First-principles data

Calculations on C16H17NO4 (P21) with r2SCAN+rVV10 yield an electrons per atom (filled shells, C 2p) of 2.8, a band centre from the valence band top (filled shells, C 2p) of -4.38 eV, an electrons per atom (filled shells, H 1s) of 0.6, a band centre from the valence band top (filled shells, H 1s) of -5.59 eV, an electrons per atom (filled shells, O 2p) of 4.7 and a band centre from the valence band top (filled shells, O 2p) of -3.20 eV.

Calculations on Co5Ni (C2/m) with DFT (r2SCAN) yield a resistivity times mean free path along worst axis of 7.31 ×10⁻¹⁶ Ω m² and a spin polarisation of current of 57 %.

Calculations on Zr3Zn2 (P42/mnm) with DFT (r2SCAN) yield a plasma frequency of 2.15 eV, a rms Fermi velocity of 1.94 ×10⁵ m/s, a resistivity times mean free path of 22.6 ×10⁻¹⁶ Ω m², a lowest plasma frequency of 1.90 eV, a highest plasma frequency of 2.58 eV and a resistivity times mean free path along best axis of 16.2 ×10⁻¹⁶ Ω m².

With hybrid DFT (HSE06), we obtain for Ba2SiAs3 (Cmce) a calculated band gap of 0.00 eV.